Calculated properties

Within PBEsol+D3(BJ), a neutral As monovacancy (V(As)) in Ga3P2As in P6_3mc (supercell of 36 atoms) (remark: doubtful) is found to have a M_tot per cell of 0.481 μ_B and a largest atomic spin magnetic moment of 0.046 μ_B.

Sr2SiO4 in P2_1/m was studied in SCAN+rVV10 (remark: doubtful: it includes the strain energy of another functional's geometry), where its formation energy equals -3.3 eV per atom. In experiments on Sr2SiO4 (phase not stated), the formation enthalpy is -2304.5 kJ/mol (298 K).

Al5Ge in Cmmm was studied in optB86b-vdW, where its DOS within ~0.4 eV of EF equals 0.405 states/eV per atom.

Sr3MnN3 in Cmcm was studied in rMS-RPBEl, where its largest atomic spin magnetic moment equals 1.748 μ_B.

YbZnSn in P6_3mc was studied in GGA-PBEsol, where its formation energy equals -0.6 eV per atom.

Within HISS, an isolated sheet of Sn2S3 is found to have a calculated largest spacing between adjacent energy levels near the Fermi level of 2.039 eV and a calculated highest occupied to lowest unoccupied eigenvalue gap of 2.039 eV.

AuAg2SiSe4(100) in I-42m (5.8 Å thin film) was studied in r²SCAN, where its average nearest-neighbor distance equals 2.357 Å, its geometric slab thickness excluding atomic radii equals 6.057 Å and its shortest interatomic contact equals 2.236 Å.

Within r²SCAN, Ti5NbCo4(110) in P4/mmm (8.3 Å thin film) (remark: doubtful) is found to have an E_surf of 2.2 J m⁻².

Within HSE03, a sheet of AsSe2 in C2 (1 layer) is found to have an ionization energy of 5.7 eV.

Within DFT-LDA, a neutral P monovacancy (V(P)) (site 1 of 2) in Al3PAsSb in P1 (48-atom host supercell, chemical potentials taken from the elemental phases) (remark: doubtful: it includes the strain energy of another functional's geometry) is found to have a formation energy of 4.0 eV.

Within rVV10, the (100) surface of BaZn2InSn in P4/nmm (9.3 Å film) is found to have a work function φ of 3.7 eV.

WIr2Ga in P4/mmm was studied in GGA-PBEsol, where its DOS within ~0.2 eV of EF equals 0.365 states/eV per atom, its Fermi velocity averaged over the Fermi surface equals 6.764 10⁵ m/s, its G_VRH equals 131.7 GPa, its isotropic Young's modulus in the Voigt–Reuss–Hill (VRH) scheme equals 342.8 GPa, its C11 equals 568.8 GPa and its C12 equals 130.8 GPa.

NiCu7Zn4 in P-1 was studied in GGA-PBEsol, where its DOS within ~0.4 eV of EF equals 0.336 states/eV per atom.

The (100) surface of CaPtSiGe2 in I4mm (4.4 Å film) was studied in HSE (remark: doubtful: it includes the strain energy of another functional's geometry), where its E_surf equals 0.9 J m⁻².

A neutral In vacancy (site 2 of 2) in CdIn2Se4 in I-42m (28-atom cell) was studied in r²SCAN, where its M_tot per cell equals 1 μ_B and its largest atomic spin magnetic moment equals 0.258 μ_B.

CsNa2F3 in Immm was studied in GGA-PBEsol (remark: doubtful), where its harmonic mean of the directional hole effective masses equals 2.393 m₀.